First-principles data

## InPt2Sr2 (C2/c, #15), structure optimized with r2SCAN, axes chosen so that a > c > b
r2SCAN + Boltzmann transport with a constant relaxation time results
remark: this method missed its lab check on Hall coefficients for a constant mean free path; a component's sign depends on the scattering that is assumed
direction-averaged ordinary low-field Hall coefficient R_H at 295 K (negative for electrons): -10.2 ×10⁻¹⁰ m³/C

## Rh3Te8 (R-3), r2SCAN structure
r2SCAN + spin-orbit coupling + Boltzmann transport with a constant relaxation time results
remark: the same calculation in r2SCAN missed its lab check on Hall coefficients for a constant mean free path; without dispersion, so weakly bound layers or chains may lie too far apart; so anisotropic that a polycrystal's value can lie far from the mean
ordinary R_H (B ∥ a, B → 0, 295 K): -12.7 ×10⁻¹⁰ m³/C
ordinary weak-field Hall coefficient at 295 K with the field along the c axis (negative for electron-like carriers): -15.7 ×10⁻¹⁰ m³/C
direction-averaged ordinary low-field Hall coefficient R_H at 295 K (negative for electrons): -13.7 ×10⁻¹⁰ m³/C